optB88-vdW//PBE0-D3(BJ) run on gas-phase reaction Zr2Cl8 → 2 ZrCl4 (remark: not checked against measurements) finished: dissociation enthalpy at 298 K = 33.1 kJ/mol
r²SCAN+rVV10 run on wurtzite-type Al₀.₆₇Sc₀.₃₃N with calcium substituted on 2.08% and silicon on 2.08% of the cation sites, zero stress, one Al₃₀Sc₁₆SiCaN₄₈ special quasirandom structure (SQS) (remark: this method missed its lab check) finished: electromechanical coupling kt² = 21.0 %
r²SCAN-D4//ωB97X-D3(BJ) run on gas-phase addition pathway from WOCl₄ + H₂ to WH(OH)Cl₄ (remark: not checked against measurements) finished: activation enthalpy at 298 K (from separated reactants, singlet path) = 183.4 kJ/mol
rev-vdW-DF2 run on substitutional defect Sb_W in an unsupported 2H-WS₂ sheet one monolayer thick (remark: not checked against measurements) finished: formation energy when neutral (from solid Sb and bcc W) = 5.74 eV
RPBE//rev-vdW-DF2 run on the reaction AlHF2* → AlF2* + H* on Al/Rh-terminated RhAl(110) finished: activation barrier from the adsorbed reactant = 0.03 eV, energy of the transition state relative to the gas-phase reactant = -2.00 eV
r²SCAN+rVV10 run on titanium-doped HfO₂ in the polar Pca2_1 phase, Ti on 25% of cation sites, stress-free, single Hf₂₄Ti₈O₆₄ special quasirandom structure, collective polarization reversal through the nonpolar tetragonal intermediate (remark: not checked against measurements; the tetragonal structure is no minimum here, so the path may pass by others) finished: switching barrier = 51.4 meV per formula unit, energy of the reversed state relative to the start, with the dopants left in place = -7.5 meV per formula unit, spontaneous polarization (half the charge switched along c) = 53.2 μC/cm²
r2SCAN meta-GGA run on Si, C interstitial defect, charge +1, C2v symmetry, atom: the defect's C, with 3 Si as neighbours finished: on-site force constant (stiffest axis, with all other atoms held) = 26.6 eV/Å², on-site force constant (middle axis, with all other atoms held) = 25.6 eV/Å², on-site force constant (softest axis, with all other atoms held) = 3.83 eV/Å²
a collision-limit estimate on ωB97M-V//PBE0-D3(BJ) run on gas-phase reaction ZrH → Zr + H (remark: not checked against measurements; spin-orbit coupling is treated only roughly; a ground state's spin is unsure) finished: log10 of an upper bound on the high-pressure rate constant in s⁻¹ (200 °C) = -12.5, log10 of an upper bound on the high-pressure rate constant in s⁻¹ (300 °C) = -7.8, log10 of an upper bound on the high-pressure rate constant in s⁻¹ (400 °C) = -4.4
transition-state theory on ωB97M-V//r²SCAN+rVV10 run on amorphous Ta₂O₅ with 4.7 OH/nm², reaction O-H* + MoO2Br2 → O-MoO2Br* + HBr, 1.27 nm² slab cell, gas phase at 10 Pa (remark: r2SCAN+rVV10 missed its lab check on sticking probabilities; a lower path may exist; includes a surface proton's move; one patch of a glass that a learned potential made; the product isn't quite the equation's; the slab has a lower form; with estimated vibrations) finished: log10 of the net rate per site in s⁻¹, ignoring competing reactions (150 °C) = 4.2, log10 of the net rate per site in s⁻¹, ignoring competing reactions (250 °C) = 4.1, log10 of the net rate per site in s⁻¹, ignoring competing reactions (350 °C) = 4.0, log10 of the net rate per site in s⁻¹, ignoring competing reactions (450 °C) = 3.8
RPBE//r²SCAN+rVV10 run on (100)-(2×1) Si₀.₅Ge₀.₅ with one F on each dimer atom, etch step F2(g) → F (on a further Ge) + F (on the site's own Ge), with none of the surface's bonds parted (the first reaction of F2 near the Ge-Si dimer bond of (*Ge)2(*SiF)GeF), surface unit cell of 1.22 nm² (remark: not checked against measurements; one random arrangement of the alloy) finished: adsorption energy before reaction (negative if bound) = 0.20 eV
r²SCAN+rVV10 run on Zn/Ti co-doped zinc-blende AlN (25% Zn and 25% Ti, as fractions of cation sites), zero stress, one Al₂₄Zn₁₂Ti₁₂N₄₈ special quasirandom structure (SQS) finished: volume per cation site = 22.34 Å³
r2SCAN meta-GGA run on tetragonal (P42/nmc) HfO2 with Al on 6.25% of the cation sites and compensating vacancies on 1.56% of the O sites, clamped to the polar phase's (111) plane at 0% biaxial strain, in its own lowest orientation, one quasi-random Hf30Al2O63 cell (remark: not checked against measurements; the tetragonal cell is distorted, and is tetragonal only on average) finished: mean optical permittivity = 4.59
ωB97M(2)//PBE0-D3(BJ) run on gas-phase reaction ZnMe(vinyl) → ZnHMe + C2H2 (remark: not checked against measurements) finished: reaction enthalpy at 298 K = 159.0 kJ/mol
HSE06 ΔSCF on r²SCAN+rVV10 geometries run on surface-hydroxylated (0001) α-Al₂O₃ (areal density of bridging OH = 15.3 nm⁻²), C atom (in C4H12NSi; bonded to 2 H, N and C; one of 2 alike) of the adsorbed product of the step O-H* + SiH2(NEt2)2 → O-SiH2(NEt2)* + HNEt2, adsorbate coverage of 0.73 per nm² (remark: not checked against measurements; the product may have lower forms) finished: core-level C 1s binding-energy shift (relative to C bonded to 2 H, N and C in gaseous SiH2(NEt2)2) = -1.05 eV
ωB97X-D3(BJ) run on gaseous Nb(OH)2⁻, triplet, anion of: dihydroxoniobium finished: zero-point energy = 0.655 eV, lowest harmonic wavenumber = 19 cm-1, highest harmonic wavenumber = 4059 cm-1
B3LYP-D4/C-PCM with 12 explicit outer waters run on [Zn(C₂H₅O₇P₂)(H₂O)₄]⁻ anion in water, octahedral, singlet, ligand bound by 2 phosphoryl O, protonated at alcohol O and phosphoryl O; ligand, in any protonation state: 1-hydroxyethane-1,1-diphosphonate finished: mean bond length from Zn to the ligand's phosphoryl O = 2.109 Å, mean bond length from Zn to water = 2.150 Å, number of hydrogen bonds donated to the outer waters = 5, number of hydrogen bonds accepted from the outer waters = 9